DFT results

Task: estimate the r2SCAN + transition-state theory with a kT/h prefactor result for an oxygen vacancy near the a-SiO₂/β-Ga₂O₃(2̄01) interface (1.7 Å into the β-Ga2O3 from interface 1, total charge +2, reaction: H in the O vacancy + H on a nearby anion → the vacancy + H2) (remark: one path at one site in one model; not checked against measurements).
Answer: log10 of the zero-point-corrected reverse rate per second (at 125 °C) 5.5 and log10 of the zero-point-corrected reverse rate per second (at 400 °C) 8.8

Task: estimate the RPBE + transition-state theory with a kT/h prefactor result for the •Si≡O3 defect near the interface of SiO₂ on Si-strained Si₀.₇₅Ge₀.₂₅(001) (3.6 Å into the amorphous SiO2 from interface 2, total charge 0, reaction: Si• + H2O → Si-OH + H) (remark: one path at one site in one model; the bonds that change differ from those named; the released atom ends up bonded, not free; more than one step, with one saddle converged; not checked against measurements).
Answer: log10 of the zero-point-corrected reverse rate per second (at 125 °C) -6.4 and log10 of the zero-point-corrected reverse rate per second (at 400 °C) 1.7

Task: estimate the HSE06 + transition-state theory with a kT/h prefactor result for an O vacancy near the SiO₂/4H-SiC interface on the polar basal-plane faces (5.2 Å into the amorphous SiO2 from interface 1, the Si face, (0001), of 4H-SiC against SiO2, total charge 0, reaction: Si-Si + NH3 → Si-NH2 + H-Si) (remark: one path at one site in one model; an end point may not be fully relaxed; not checked against measurements).
Answer: log10 of the zero-point-corrected reverse rate per second (at 125 °C) -16.8 and log10 of the zero-point-corrected reverse rate per second (at 400 °C) -4.4

Q: What does HSE06 + transition-state theory with a kT/h prefactor give for a three-coordinated Si dangling-bond site (all three neighbours O) near the interface of SiO₂ on a Si(001) substrate, interface model 4 (3.8 Å into the amorphous SiO2 from interface 1, total charge +1, reaction: Si-H + H on an anion → bare Si + H2) (remark: one path at one site in one model; the bonds that change differ from those named; this method missed its lab check)?
A: The log10 of the zero-point-corrected reverse rate per second (at 125 °C) is 2.0 and the log10 of the zero-point-corrected reverse rate per second (at 400 °C) is 6.7.

Task: estimate the HSE06 + transition-state theory with a kT/h prefactor result for a Si₂Ge≡Ge• centre near the SiO₂/relaxed Si₀.₅Ge₀.₅(001) interface (0.5 Å into the Si0.5Ge0.5 from interface 2, total charge +1, reaction: Ge-H → bare Ge + H in a nearby bond) (remark: one path at one site in one model; the products have a lower arrangement; this method missed its lab check).
Answer: log10 of the zero-point-corrected reverse rate per second (at 125 °C) 6.7 and log10 of the zero-point-corrected reverse rate per second (at 400 °C) 9.5

Task: estimate the r2SCAN+rVV10 + transition-state theory with a kT/h prefactor result for an O vacancy near the HfO₂/SiO₂/Si₀.₇₅Ge₀.₂₅(001) interface (Si₀.₇₅Ge₀.₂₅ strained to Si) (0.7 Å into the amorphous SiO2 from interface 1, the upper (001) face of Si0.75Ge0.25 against SiO2, total charge 0, reaction: Si-Si + HF → Si-F + H-Si) (remark: one path at one site in one model; the products have a lower arrangement; not checked against measurements).
Answer: log10 of the zero-point-corrected reverse rate per second (at 125 °C) -20.2 and log10 of the zero-point-corrected reverse rate per second (at 400 °C) -6.5

Q: What does HSE06 + transition-state theory with a kT/h prefactor give for a regular O atom near the interface of amorphous SiO2 on rutile SnO2(101) (3.7 Å into the amorphous SiO2 from interface 1, total charge +1, reaction: O-H → H on another O, sought towards the channel's middle) (remark: one path at one site in one model; a higher saddle may be missing; not checked against measurements)?
A: The log10 of the zero-point-corrected reverse rate per second (at 125 °C) is -1.8 and the log10 of the zero-point-corrected reverse rate per second (at 400 °C) is 4.5.

Task: estimate the RPBE + transition-state theory with a kT/h prefactor result for a Ge dangling bond (backed by two Ge and one O) near the interface of HfO2 on Ge(001) (0.4 Å into the Ge from interface 2, the lower (001) face of Ge against HfO2, total charge 0, reaction: Ge-H + H′2 → Ge-H′ + HH′) (remark: one path at one site in one model; an end point may not be fully relaxed; more than one step, with one saddle converged; not checked against measurements).
Answer: log10 of the zero-point-corrected reverse rate per second (at 125 °C) 7.0 and log10 of the zero-point-corrected reverse rate per second (at 400 °C) 9.7

Q: What does HISS + transition-state theory with a kT/h prefactor give for a regular O atom near the interface of Al2O3 on As-terminated In0.5Ga0.5As(001) (1.5 Å into the amorphous Al2O3 from interface 1, the upper As-terminated (001) face of In0.5Ga0.5As against Al2O3, total charge +1, reaction: H in a bond of the channel → H on the interface's O) (remark: one path at one site in one model; an end point may not be fully relaxed; more than one step, with one saddle converged; not checked against measurements)?
A: The log10 of the zero-point-corrected reverse rate per second (at 125 °C) is 2.6 and the log10 of the zero-point-corrected reverse rate per second (at 400 °C) is 7.0.

Task: estimate the RPBE + transition-state theory with a kT/h prefactor result for an N dangling bond (backed by two Si) near the interface of Si2N2O on Si(001) (3.2 Å into the amorphous Si2N2O from interface 2, total charge 0, reaction: N• + H2 → N-H + H) (remark: one path at one site in one model; only one step of a longer route, starting from an intermediate; not checked against measurements).
Answer: log10 of the zero-point-corrected reverse rate per second (at 125 °C) 8.6 and log10 of the zero-point-corrected reverse rate per second (at 400 °C) 10.6

Q: What does HISS + transition-state theory with a kT/h prefactor give for near-interface V_O in a HfO₂/SiO₂/Si(110) heterostructure (0.4 Å into the amorphous SiO2 from interface 3, the second interface of SiO2 with HfO2, total charge 0, reaction: Si-Si + H2 → Si-H + H-Si) (remark: one path at one site in one model; not checked against measurements)?
A: The log10 of the zero-point-corrected reverse rate per second (at 125 °C) is -20.6 and the log10 of the zero-point-corrected reverse rate per second (at 400 °C) is -6.7.

Task: estimate the LC-ωPBE + transition-state theory with a kT/h prefactor result for an O vacancy near the o-HfO₂(100)/a-SiO₂ interface (5.0 Å into the amorphous SiO2 from interface 1, total charge 0, reaction: Si-Si + a free H atom → Si• + H-Si, or a bridge of H) (remark: one path at one site in one model; an end point may not be fully relaxed; may include a change elsewhere in the stack; more than one step, with one saddle converged; the path dips below its end; not checked against measurements).
Answer: log10 of the zero-point-corrected reverse rate per second (at 125 °C) -1.1 and log10 of the zero-point-corrected reverse rate per second (at 400 °C) 4.9

Q: What does r2SCAN+rVV10 + transition-state theory with a kT/h prefactor give for a vacant oxygen site near the boundary between (001)-oriented SnO and its amorphous Al₂O₃ overlayer (2.7 Å into the amorphous Al2O3 from interface 1, total charge 0, reaction: the O vacancy + H2 → 2 H on its cations) (remark: one path at one site in one model; the products have a lower arrangement; not checked against measurements)?
A: The log10 of the zero-point-corrected reverse rate per second (at 125 °C) is -5.8 and the log10 of the zero-point-corrected reverse rate per second (at 400 °C) is 2.1.

Q: What does HSE06 + transition-state theory with a kT/h prefactor give for a Ge dangling bond back-bonded to three Ge atoms near the SiO₂/Ge(001) interface (1.1 Å into the Ge from interface 2, total charge 0, reaction: Ge-H → bare Ge + H in a nearby bond) (remark: one path at one site in one model; the products have a lower arrangement; not checked against measurements)?
A: The log10 of the zero-point-corrected reverse rate per second (at 125 °C) is 6.1 and the log10 of the zero-point-corrected reverse rate per second (at 400 °C) is 9.1.

Q: What does HISS + transition-state theory with a kT/h prefactor give for oxygen vacancy near the a-La₂O₃/a-SiO₂ interface (1.2 Å into the amorphous SiO2 from interface 1, total charge +1, reaction: Si-H-Si → Si-Si + H on a nearby anion) (remark: one path at one site in one model; the products have a lower arrangement; not checked against measurements)?
A: The log10 of the zero-point-corrected reverse rate per second (at 125 °C) is -11.0 and the log10 of the zero-point-corrected reverse rate per second (at 400 °C) is -1.0.

Q: What does r2SCAN + transition-state theory with a kT/h prefactor give for a normal Ge–Ge bond in the vicinity of the Ge(001)-GeO₂ interface (model no. 2) (0.0 Å into the Ge from interface 1, total charge +1, reaction: Ge-H-Ge → Ge-Ge + H on a nearby anion) (remark: one path at one site in one model; the products have a lower arrangement; not checked against measurements)?
A: The log10 of the zero-point-corrected reverse rate per second (at 125 °C) is -10.2 and the log10 of the zero-point-corrected reverse rate per second (at 400 °C) is -0.5.